We ran r2SCAN on aluminum impurity at the (11-21)[1-100] symmetric tilt boundary in hexagonal close-packed ruthenium (one solute per 0.84 nm² of GB, occupying the most loosely packed Ru site) (remark: this method missed its lab check) and found that its energy change on moving the solute from a substitutional site in bulk Ru to the segregation site is -0.54 eV.
We ran HISS on a near-interfacial Si atom occupying one C site in a stack of SiO2 on the polar planes of 4H-SiC (site bound to 4 Si in 4H-SiC, 3.8 Å from interface 1, where its (0001) silicon face meets SiO2) (remark: one site in one model; the same calculation in HSE06 missed its lab check) and found that its effective correlation energy U_eff at charge state +1 is 0.58 eV.
When the bond-breaking step that turns adsorbed IrCl(CO)2 into adsorbed Ir(CO)2 plus chlorine adatom on Al/Ir-terminated IrAl(110) is calculated with harmonic transition-state theory on r²SCAN+rVV10//rev-vdW-DF2 (remark: the same calculation in rev-vdW-DF2 missed its lab check on barriers), the log10 of the forward rate coefficient in s⁻¹ at 200 °C is 8.4, the log10 of the forward rate coefficient in s⁻¹ at 300 °C is 9.0, the log10 of the forward rate coefficient in s⁻¹ at 400 °C is 9.5 and the log10 of the site-normalized backward rate constant in s⁻¹ at unit coverages, 300 °C is 5.3.
We ran a collision-limit estimate on ωB97M(2)//PBE0-D3(BJ) with Lindemann falloff on the gas-phase reaction CH3F → CH3 + F (remark: not checked against measurements) and found that its log10 of the upper-bound first-order rate constant (s⁻¹) at 300 °C under 100 Pa of N2 is -28.2.